At the WC level, NbHfCN (#187) shows a density of electronic states g(E) within roughly 0.2 eV on either side of the Fermi level of 0.382 states/eV per atom and an average band velocity magnitude at EF of 6.077 10⁵ m/s.
At the LDA level, Sn2Sr (#191) shows a density of electronic states g(E) within roughly 0.2 eV on either side of the Fermi level of 0.465 states/eV per atom, an elastic tensor component C11 of 46.28 GPa, an elastic tensor component C12 of 62.97 GPa, an elastic tensor component C13 of 26.28 GPa, an elastic tensor component C33 of 31.01 GPa and an elastic tensor component C44 of 17.06 GPa.
At the PBE+D3(BJ) level, ScNbSb2Cl2 (P-6m2) (on the lattice of ScNbAs2Cl2) shows a density of electronic states g(E) within roughly 0.2 eV on either side of the Fermi level of 0.648 states/eV per atom.
According to GGA-PBEsol, WSbCl (#187) has a density of electronic states g(E) within roughly 0.2 eV on either side of the Fermi level of 0.777 states/eV per atom.
At the LAK level, Mo2NbN3 (P-6) shows a density of electronic states g(E) within roughly 0.2 eV on either side of the Fermi level of 0.783 states/eV per atom.
According to vdW-DF-cx, CoIrRuTa (#47) (+3.6% uniaxial deformation along [010], cell otherwise fixed) has a density of electronic states g(E) within roughly 0.2 eV on either side of the Fermi level of 0.923 states/eV per atom and an average band velocity magnitude at EF of 3.662 10⁵ m/s.
According to GGA-PBEsol, In2S2Te (#139) has a density of electronic states g(E) within roughly 0.2 eV on either side of the Fermi level of 0.798 states/eV per atom.
According to GGA-PBE, Ni2AlAs (Pmc21) (+2% biaxial strain in the (100) plane) has a density of electronic states g(E) within roughly 0.2 eV on either side of the Fermi level of 0.370 states/eV per atom.
At the SCAN level, γ-TiAl (P4/mmm) shows a density of electronic states g(E) within roughly 0.2 eV on either side of the Fermi level of 0.778 states/eV per atom and an average band velocity magnitude at EF of 4.120 10⁵ m/s.
According to PBE+D3(BJ), AgInSn (I4mm) (remark: doubtful) has a density of electronic states g(E) within roughly 0.2 eV on either side of the Fermi level of 0.457 states/eV per atom and an average band velocity magnitude at EF of 10.72 10⁵ m/s.
According to GGA-PBEsol, MnP-type NiSi (#62) has a density of electronic states g(E) within roughly 0.2 eV on either side of the Fermi level of 0.259 states/eV per atom.
At the GGA-PBEsol level, Ni2Co2As3P (#25) (under 5 GPa) shows a density of electronic states g(E) within roughly 0.2 eV on either side of the Fermi level of 0.591 states/eV per atom.